Calculated properties

* MgO (space group Fm-3m), B on Mg's site next to Ti on Mg's site, charge -1, spin 1, about Cs symmetry, nucleus: Ti with 6 O at 2.08 to 2.28 Å and 1 B at 2.17 Å, part of the defect and with the most spin: PBEsol on HSE06 geometries (remark: transition-metal guests' couplings missed their lab check; much of the isotropic part may be the PAW potential's error; the orbital term is left out, and may be large) isotropic hyperfine parameter a for ⁴⁷Ti 21.6 MHz
* Ta substituting for Co at the coincidence interface of Si-terminated CoSi2(111) with Ta-terminated WC-type TaN(0001), one solute atom per 0.86 nm², matched at 7:12 surface cells, rotated by 10.9°, TaN strained by -2.2% and -2.2%: r2SCAN (remark: this method missed its lab check; an idealized interface, with no sites tried inside the TaN; the conductor would break within itself first) solute-induced change in the work of separation per solute atom in the Rice-Wang model, solute on the CoSi2 side after fracture (negative = embrittling) 0.66 eV, segregation-induced change in W_sep per unit area (solute staying on the CoSi2 fracture surface) 0.12 J m-2
* HfSiO4 (space group I41/amd), Bi_{Hf}, charge +1, atom: O with 1 Si at 1.65 Å, 1 Bi at 2.14 Å and 1 Hf at 2.26 Å, 2.1 Å from the defect: r²SCAN ΔSCF (remark: such values missed their lab check) O 1s core-electron binding energy shift (ΔCEBE) relative to the pristine lattice 0.54 eV, initial-state contribution to the O 1s core-level shift relative to the perfect crystal 1.04 eV, final-state relaxation contribution to the O 1s BE shift from the perfect-lattice value -0.50 eV
* HfO2 (space group Pca21), C_{O}–Ti_{Hf} center, charge -1, spin 1/2, on the O site with 3 Hf at a mean 2.10 Å, about C1 symmetry, nucleus: O with 3 Hf at 2.04 to 2.14 Å, 2.73 Å from the atom with the most spin: HSE06 (remark: this charge is never the stable one; the electron may be partly the host's own) PAW-sphere p spin population of the atom 0.029 electrons
* amorphous phase of InGaZnO4 (270 K/ps quench), Ga atom (bonded to 4 O and 1 H; to 4 O without the defect; 1.85 Å from the defect) at an O vacancy with one H 2.7 Å away (charge -1; as H on metal; the missing O was bonded to 1 In, 1 Ga and 1 Zn; the metals nearest to the vacant site are In at 1.3 Å, Ga at 1.6 Å, Zn at 2.7 Å, In at 3.1 Å and Ga at 3.4 Å): HSE06 on r²SCAN geometries (remark: such values missed their lab check; a learned potential made the glass; metals trap two of the electrons, and in HSE06 such forms are almost never as stable as charge +1) ⁷¹Ga quadrupole coupling C_Q (eQV_zz/h) 17.1 MHz
* transition state of the gas-phase ligand exchange Mo((CH3)3CN)2(N(CH3)2)2 + SiH(CH3)3 → MoH((CH3)3CN)2(N(CH3)2) + Si(CH3)3(N(CH3)2), singlet path: ωB97X-D3(BJ) Mo···N separation in the bond undergoing cleavage 2.12 Å, Mo-N Mayer bond order (breaking bond) 0.60, Si···H separation in the bond undergoing cleavage 1.55 Å, Si-H Mayer bond order (breaking bond) 0.63, length of the developing molybdenum–hydrogen bond 1.97 Å, Mayer bond order of the developing molybdenum–hydrogen bond 0.27
* SiH4* + I* → SiH3* + HI* step on the (0001) surface of Ti5Si3 with mixed Si/Ti termination: harmonic transition-state theory on r²SCAN+rVV10//rev-vdW-DF2 (remark: the same calculation in rev-vdW-DF2 missed its lab check on barriers; run without spin, with rev-vdW-DF2's change with spin added; the program warned about an electronic state; a much lower path may exist; the path's real top is probably higher; only an estimate, as no saddle converged) 200 °C forward rate constant per site at unit coverages, log10(k/s⁻¹) -21.7, 300 °C forward rate constant per site at unit coverages, log10(k/s⁻¹) -15.4, 400 °C forward rate constant per site at unit coverages, log10(k/s⁻¹) -11.1, log10 kb (s⁻¹ per site, unit coverages) at 300 °C 6.3
* a free-standing (100) film of 6 cation layers cut from cubic (fluorite, Fm-3m) CeO2, with 1 × (O replaced by 2 Cl) on each face per 29 Å² cell: one-shot HSE06 on r²SCAN+rVV10 orbitals and geometries (remark: not checked against measurements; the k-mesh can miss a band edge) ionization energy averaged over both surfaces 8.70 eV
* the reaction HfNF* + H* → HfN* + HF* on Hf/N-terminated HfN(100): r²SCAN+rVV10//rev-vdW-DF2 (remark: the same calculation in rev-vdW-DF2 missed its lab check; freeing the products takes more than this barrier; a lower minimum lies just before the saddle; only an estimate, as no saddle converged; a reactant or product has no intact minimum) activation barrier with respect to the separately adsorbed reactants 3.09 eV
* gaseous MoO2(NH2)(iPr-amd), name: amido(N,N'-diisopropylacetamidinato)dioxomolybdenum: ωB97M-V//ωB97X-D3(BJ) (remark: not checked against measurements) vertical IP 7.97 eV, adiabatic IP 7.67 eV, vertical electron affinity EA_v 0.06 eV, electron affinity (adiabatic) 1.10 eV, anion vertical electron detachment energy (VEDE) 2.08 eV
* Ti2N (space group P42/mnm), Fe diffusion via vacancies, on Ti's site, paired with a vacancy of Ti: PBEsol on r²SCAN geometries transition-state iron magnetic moment 0.96 μB
* HNMe2 adsorbed on TiN(111), with a full layer of F in the places of the next N, coverage 1.08 per nm², intact: r²SCAN+rVV10 (remark: an idealized termination) substrate deformation energy E_def,sub 0.08 eV, energy cost of distorting the adsorbate from its free geometry to its adsorbed geometry 0.00 eV, interaction energy between the distorted adsorbate and distorted surface -0.44 eV, nonlocal vdW term of the adsorption energy -0.26 eV
* interstitial F in amorphous Ga-Zn oxide (Ga:Zn = 2:1), mean over sites, Fermi level at the conduction band minimum, against ½F2: HSE06 (relaxed in HSE06) (remark: a learned potential made the glass; not checked against measurements) E^f (q = -1) -3.61 eV
* Mo vacancy near the amorphous HfO2/monolayer MoS2 interface, 3.0 Å into the monolayer MoS2 from interface 1, at a site bonded to 6 S: HSE06+D3(BJ) (remark: one site in one model; the carrier is trapped on other atoms nearby) net magnetic moment (spin only) in charge state 0 2 μB, shortest distance between S atoms on opposite sides of the vacancy, charge state 0 2.85 Å, peak single-atom spin from Hirshfeld population analysis, on Mo, in the 0 charge state 0.36 μB
* freestanding 6-cation-layer (100) slab cleaved from bulk C2/m β-Ga2O3, indexed on a 12.2 × 3.0 × 5.8 Å cell, 2×1 cell, bare, doped with 1 Sc for Ga per 35 Å² cell, dopants in the middle layers: r²SCAN+rVV10 (remark: not checked against measurements; the k-mesh can miss a band edge) ionisation energy on the higher-vacuum-level side 7.35 eV, IE (lower-E_vac face) 7.19 eV, electron affinity (EA) at the higher-vacuum-level face 4.50 eV, electron affinity Eea of the termination with the lower vacuum energy 4.34 eV, calculated band gap (counting any surface states) 2.85 eV
* TiSi (space group Pnma), Ge interstitial migration, axes b < c < a: PBEsol on r²SCAN geometries (remark: not checked against measurements) activation energy for migration in the [010] direction 1.94 eV, Em (3D) 2.20 eV, dissolution energy of Ge at the rate-limiting saddle point (reference: bulk germanium) 5.95 eV, E_int − E_min, with E_int for the true interstitial and E_min for the lowest-energy form, on a host site 0.53 eV, diffusion barrier between interstitial sites, excluding paths that rest on a host atom's site 1.41 eV